Q: What does DFT (PBEsol) give for Sn substituting for Sb (site 4 of 4) in Al5AsSb4 (R3m) (1 in 16) (remark: doubtful: the moment doesn't fit the electron count, so bands are partly filled on this k-mesh)?
A: The total spin magnetic moment of the cell is 0.556 Bohr magnetons and the largest on-site spin moment is 0.093 Bohr magnetons.

Task: estimate the HSE06 hybrid DFT result for neutral Ca_i in calcium cyanamide (#166) (periodic cell with 32 atoms).
Answer: calculated largest Eg near the Fermi energy 1.996 eV and calculated gap between the highest occupied and lowest unoccupied levels 1.423 eV

Q: What does DFT (PBE) give for sodium yttrium fluoride (#166)?
A: The cell length a is 3.949 Å and the lattice constant c is 19.16 Å.

Q: What does SCAN give for an ordered AlAs0.5Sb0.5(11-20) slab (#160) (thickness t = 6.3 Å)?
A: The valence band maximum below the vacuum level is 5.27 eV.

Q: What does DFT (PBE) give for W3Ge2Si4 (#12) (remark: without LO-TO splitting)?
A: The highest phonon wavenumber at q = 0 (without LO–TO splitting) is 400 cm⁻¹.

Q: What does DFT-LDA give for TiFe (#221)?
A: The density of states N(E) averaged over approximately EF ± 0.2 eV is 0.338 states/eV per atom and the mean Fermi speed is 3.748 10⁵ m/s.

Q: What does DFT (PBEsol) give for a Pb4SnSe5(100) slab (#139) (thickness t = 8.6 Å)?
A: The mean distance to the closest neighbouring atom is 2.838 Å, the slab thickness d between the centres of the outermost atoms is 6.441 Å and the shortest interatomic contact is 2.787 Å.

Task: estimate the HSE06@PBE result for an Al2B3P5(010) slab (#8) (thickness t = 5.1 Å).
Answer: calculated band gap 0.74 eV

Q: What does PBE+D3 give for S_Se (next to 1 In and 2 Sb) in InSb3Se2Te4 (#1) (1 of 6 replaced) (remark: doubtful: it includes the strain energy of another functional's geometry)?
A: The substitution energy E_sub is 0.00 eV.

Q: What does r2SCAN meta-GGA give for the (110) surface of delta-TiH2 (Fm-3m) (4.6 Å film)?
A: The slab thickness d between the centres of the outermost atoms is 3.279 Å and the shortest interatomic contact is 1.789 Å.

Q: What does DFT (PBE) give for In2GaAl3P6 (Cm)?
A: The average volume per atom is 22.6 Å³ per atom.

Q: What does DFT (PBE) give for In2AlPAs2 (#156)?
A: The cell length a is 4.206 Å, the lattice constant c is 10.31 Å, the density is 4.599 g cm⁻³, the mean distance to the closest neighbouring atom is 2.533 Å and the shortest interatomic contact is 2.472 Å.

Task: estimate the r2SCAN+rVV10 result for a 2D slab of manganese(III) chloride (#153) (2-layer slab) (remark: not the ground state).
Answer: EA 6.46 eV

Task: estimate the HSE06@PBE result for the (010) surface of SnGe2Te3 (Cm) (8.6 Å film).
Answer: valence band maximum below the vacuum level 4.93 eV

Q: What does DFT-LDA give for neutral Va_Mo in A15 Mo3Ge (#223) (32-atom supercell, Mo-rich conditions)?
A: The defect formation enthalpy ΔHf is 1.97 eV.

Q: What does PBEsol+D3(BJ) give for a 2D slab of rhombohedral bismuth selenide (#166) (1L)?
A: The valence band maximum below the vacuum level is 5.77 eV.

Q: What does DFT-LDA give for a sheet of CrBr3 (R-3) (2 layers)?
A: The valence band maximum below the vacuum level is 6.24 eV.

Task: estimate the LAK result for neutral Mo_Hf in C15 HfMo2 (periodic cell with 24 atoms).
Answer: density of states N(E) averaged over approximately EF ± 0.4 eV 0.553 states/eV per atom

Q: What does DFT-LDA give for Ga2B3N2P3 (#8)?
A: The density of states N(E) averaged over approximately EF ± 0.4 eV is 0.149 states/eV per atom.

Q: What does DFT (PBE) give for a neutral Zr vacancy (site 3 of 3) in Zr5CN4 (R-3m) (30-atom cell)?
A: The density of states N(E) averaged over approximately EF ± 0.4 eV is 0.254 states/eV per atom.

Q: What does DFT (PBE) give for Co4Cu5Si3 (P-43m)?
A: The density of states N(E) averaged over approximately EF ± 0.4 eV is 0.796 states/eV per atom and the alloy formation enthalpy from the Fm-3m parent compounds CoSi2 and CoCu2 is -73.45 meV atom⁻¹.

Task: estimate the rSCAN result for neutral Si_Sn in Sn2GeSiO8 (#12) (periodic cell with 36 atoms).
Answer: calculated largest Eg near the Fermi energy 1.997 eV and calculated gap between the highest occupied and lowest unoccupied levels 1.997 eV

Task: estimate the PBE+D3(BJ) result for a sheet of MoTe2 (P21/m) (2 layers).
Answer: mean distance to the closest neighbouring atom 2.732 Å, geometric thickness (center to center of the outermost atoms) 10.76 Å and mean layer spacing 6.647 Å

Task: estimate the PBEsol+U result for Ce_In in corundum-type indium oxide (#167) (25% Ce doping).
Answer: total spin magnetic moment of the cell 0.991 Bohr magnetons and largest on-site spin moment 0.974 Bohr magnetons